Simulation summary

Within DFT (r2SCAN), tetragonal Co5FeLi2 (I4/mmm) is found to have a magnetization M of 1.36 μ_B/atom.

Within OFR2, hexagonal Co3Ni (P63/mmc) (uniaxial strain ∥ [1-100]: -2.4%) is found to have a magnetization M of 1.39 μ_B/atom.

mixed-valence perovskite AuBr3Cs was studied in DFT-PBEsol, where its hole effective mass (harmonic mean over directions) equals 0.128 m_0.

rhombohedral bismuth iron oxide (R3m) was studied in hybrid DFT (HSE06) (remark: doubtful: it includes the strain energy of another functional's geometry), where its heat of formation equals -1.39 eV atom⁻¹.